Computed values

## pristine (0001) facet of α-phase Al₂O₃, surface Al atom (bonded to H and 3 O; 0.6 Å above the adsorbate-free surface's top heavy atom) beside reacted trisilylamine (split into H8NSi3 (on Al and O) and H (on Al)), coverage 0.73 per nm²
r2SCAN ΔSCF on r2SCAN+rVV10 geometries results
remark: its lab check passed, but had no case like this; its calibration, in a metal, may not carry over; other products may be lower
Al 2p3/2 core-level binding energy (CLBE, from the surface's pre-adsorption vacuum level, aligned to one measured peak): 77.63 eV